DFT results

* DyNiGa (No. 62): DFT-r2SCAN volumetric mass density 9.16 g/cc, formation energy ΔEcp relative to the most competing phases -36 meV per atom, density of states at the Fermi level 0.57 per eV per atom
* Y3Ru2Cd (P4/mmm): the RPA on formation and cohesion (on r2SCAN's orbitals) E_coh (RPA) 4.86 eV/atom, energy of formation from the elements within the RPA -0.36 eV/atom
* CeHf₃O₈ (No. 2): derived from r2SCAN and from the RPA on formation and cohesion (on r2SCAN's orbitals) RPA correction to the DFT formation energy 0.039 eV/atom
* LaAg2GaGe (P4/nmm): DFT-r2SCAN volumetric mass density 7.84 g/cc, formation energy ΔEcp relative to the most competing phases 54 meV per atom, cohesive energy per atom 3.74 eV/atom, density of states at the Fermi level 0.37 per eV per atom